First-principles data

Compound & Symmetry & System & Method & Remark & Result \\
\hline
La2MnAgAs2O2 & P-4m2 & at 300 K & r2SCAN & metallic, and in good metals electrons carry most of the heat; the lattice part leaves out scattering by electrons, so may be too high & κL 3.2 W/mK; κ_lat without phonon-isotope scattering 3.2 W/mK; lattice thermal conductivity of a polycrystal with 100 nm grains 2.4 W/mK; lattice thermal diffusivity 1.6 mm²/s; isochoric volumetric heat capacity 1.94 MJ/(m³ K); heat-capacity-weighted mean anharmonic linewidth relative to frequency (%) 3.1 \\
Cu2CdGeTe4 & I-42m & Te 3d5/2 core level & HSE06 & - & core-level binding energy referenced to the VBM 569.61 eV \\
Tl2MnGeTe4 & I-42m & - & r²SCAN+rVV10 & without LO-TO splitting & ω_max(Γ) 227 cm⁻¹ \\
cubic double perovskite Sr2AlTaO6 & - & at a temperature of 300 K & r2SCAN & - & wavenumber below which modes carry 50% of the heat in a polycrystal with 100 nm grains 166 cm⁻¹; wavenumber below which modes carry 90% of the heat in a polycrystal with 100 nm grains 380 cm⁻¹ \\
InGeS3 & #12 & p-type carriers & HSE06 with spin–orbit coupling & - & Seebeck coefficient (1e+18 cm⁻³ doping, 900 K) 706 uV/K; Seebeck coefficient (1e+19 cm⁻³ doping, 900 K) 512 uV/K; Seebeck coefficient (1e+20 cm⁻³ doping, 900 K) 314 uV/K; Seebeck coefficient (1e+21 cm⁻³ doping, 900 K) 116 uV/K \\
Bi2GeO5 & #36 & - & r2SCAN & - & specific heat (300 K) 0.282 J/g·K \\
Ag2MgTiSe4 & I-4 & holes & r²SCAN with spin–orbit coupling & The undoped crystal's own electrons and holes change the coefficient by 10 μV/K or more up to 10¹⁸ per cm³ at 900 K, and the second set's often at heavier doping and lower temperature too. Those values hang on the gap, and on giving electrons and holes the same relaxation time. r2SCAN usually makes a gap too narrow. HSE06 gives these bands a gap of 2.02 eV & Seebeck coefficient (1e+18 cm⁻³ doping, 300 K) 608 uV/K; Seebeck coefficient (1e+19 cm⁻³ doping, 300 K) 411 uV/K; Seebeck coefficient (1e+20 cm⁻³ doping, 300 K) 225 uV/K; Seebeck coefficient (1e+21 cm⁻³ doping, 300 K) 85 uV/K \\
TiAl3 & #139 & - & r2SCAN & without LO-TO splitting & ω_max(Γ) 382 cm⁻¹ \\
Ba3CaPdO6 & R-3c & holes & r²SCAN with spin–orbit coupling & - & Seebeck coefficient (1e+18 cm⁻³ doping, 900 K) 784 uV/K; Seebeck coefficient (1e+19 cm⁻³ doping, 900 K) 586 uV/K; Seebeck coefficient (1e+20 cm⁻³ doping, 900 K) 389 uV/K; Seebeck coefficient (1e+21 cm⁻³ doping, 900 K) 201 uV/K \\
MgAl2TeO6 & #15 & - & r2SCAN & - & mean phonon frequency ⟨ω⟩ for Mg atoms 308 cm⁻¹; mean phonon frequency ⟨ω⟩ for Al atoms 471 cm⁻¹; mean phonon frequency ⟨ω⟩ for Te atoms 184 cm⁻¹; mean phonon frequency ⟨ω⟩ for O atoms 468 cm⁻¹ \\
CuMn2InSe4 & #121 & - & r²SCAN+rVV10 and HSE06 & - & highest LO frequency of the IR-active modes 250 cm⁻¹ \\
BaCa2Sb2 & P-3m1 & at 300 K & r²SCAN+rVV10 & - & phonon thermal conductivity along the a axis 3.3 W/mK; lattice thermal conductivity κl in the b direction 3.3 W/mK; LTC along the c-axis 3.6 W/mK \\